Computed values

PBEsol predicts that PtNiAl2 (P21) has a minimum atomic pair distance r_min of 2.447 Å.
PBEsol gives CoCuTe4 (P21/c) a minimum atomic pair distance r_min of 2.526 Å.
PBEsol gives iridium ditelluride (IrTe2) (C2/m) a minimum atomic pair distance r_min of 2.596 Å.
PBEsol gives monoclinic NbTe2 (C2/m) a minimum atomic pair distance r_min of 2.660 Å.
PBEsol gives GeSiN2O (Cc) a minimum atomic pair distance r_min of 1.632 Å.
PBEsol predicts that CrTaN2 (Cm) (remark: not the ground state) has a minimum atomic pair distance r_min of 2.048 Å.
PBEsol predicts that FeMoSi2 (P21) has a minimum atomic pair distance r_min of 2.256 Å.
r2SCAN predicts that monoclinic wolframite scandium orthoniobate has a minimum atomic pair distance r_min of 1.882 Å.
PBEsol predicts that arsenopyrite-type RuSbTe has a minimum atomic pair distance r_min of 2.578 Å.
PBE predicts that ordered Hf0.6Zr0.4N (C2/m) has a minimum atomic pair distance r_min of 2.243 Å.
PBEsol predicts that ordered Sn0.5Si0.5O2 (P21/c) has a minimum atomic pair distance r_min of 1.742 Å.
PBEsol gives AuCuAl2 (P21/m) a minimum atomic pair distance r_min of 2.439 Å.
PBEsol gives WGeSi (C2/m) a minimum atomic pair distance r_min of 2.599 Å.
PBE predicts that ordered GaP0.25As0.75 (Cm) has a minimum atomic pair distance r_min of 2.393 Å.
PBEsol predicts that ordered CuIn0.5Al0.5O2 (C2/m) has a minimum atomic pair distance r_min of 1.837 Å.
PBEsol predicts that bismuth antimonide (BiSb) (P2/m) has a minimum atomic pair distance r_min of 2.925 Å.